Calculated properties

wurtzite aluminum nitride (#186), Zr–Ge complex (Zr_{Al}–Ge_{Al}), charge +1, spin 1/2, about Cs symmetry, nucleus: Al with 4 N at 1.87 to 1.93 Å, 3.0 Å from the atom with the most spin / PBEsol on HSE06 geometries (remark: this charge is never the stable one) / ²⁷Al CQ -3.50 MHz / net spin within the atom's Voronoi cell 0.012 electrons